Simulation summary

* URuB4 in Cmmm: r²SCAN volume 10 Å³/atom